First-principles data

crystal  space group  system  method  remark  result
ScInAlGaO6  R3  -  GGA-PBEsol  -  calculated E_gap 3.13 eV
SnC  P6₃mc  Cuᵢ[0] center, C-rich environment, 32 atoms per supercell  r²SCAN+D3(BJ)  doubtful: it includes the strain energy of another functional's geometry  formation energy 3.82 eV
Ge5C3  P-43m  -  GFN1-xTB (tight binding)  -  atomic volume 15.3 Å³/atom
CuPt-ordered In₀.₅Ga₀.₅Sb  R3m  (112̄0) facet, 11.4 Å thick film  PW91  -  electron affinity χ 4.13 eV
Hf₄TiSnSiGeO₁₆  Pmmm  -  GGA-PBE  -  density 7.397 g/cm³; mean nearest-neighbor separation 1.948 angstrom; unit cell dimension a 6.226 angstrom; unit cell dimension b 6.651 angstrom; length of lattice vector c 6.707 angstrom; avg. distance from Sn to its 6 NNs 2.065 angstrom
Li₃SbTe₄  P4̄3m  P_Te center, site fraction 1/16  GGA-PBEsol  -  substitution energy 1.81 eV
Li₂GaAlO₄  C2/m  -  HSE06@PBE  -  calculated E_gap 6.64 eV
In₄GaP₂As₃  Imm2  (100) facet, 6.4 Å thick film  GGA-PBE  -  electron affinity χ 4.51 eV
Zr₃CN₂  I4/mmm  (001) facet, 20.8 Å thick film  r2SCAN meta-GGA  -  WF 2.19 eV
Ge₄STeSe₂  Pm  -  r²SCAN+rVV10  -  hole effective mass mh* harmonically averaged over directions 0.626 m_0
CdO  P4₂/mnm  (001) facet, 7.2 Å thick film  r2SCAN meta-GGA  -  VBM depth below vacuum 5.93 eV
IrNiGeSi  Pmn21  (100) surface, 3.5 Å film  WC  doubtful: it includes the strain energy of another functional's geometry  surface energy γ 1.57 J/m^2
BaCuP  P6₃/mmc  V_Ba[0] center, 24-atom simulation cell, with respect to the elemental phases  DFT-LDA  -  formation energy 3.52 eV
Cd₂HgF₆  Immm  (100) facet, 7.7 Å thick film  HSE06@PBE  -  calculated direct band gap 4.129 eV
CrCS  Pmn2₁  (100) facet, 7.2 Å thick film  WC  doubtful: the cell's symmetry or starting geometry may have kept it from a lower structure  density of electronic states g(E) within roughly 0.2 eV on either side of the Fermi level 0.485 states/eV per atom
Mg₃Al₂N₄  C2/c  Na_Mg center (12-fold site), doped with 8.33% sodium  HSE06 hybrid DFT  -  calculated widest band gap in the vicinity of the Fermi level 3.501 eV; calculated ε(lowest unoccupied) − ε(highest occupied) 0.000 eV; largest atomic spin magnetic moment 0.100 Bohr magnetons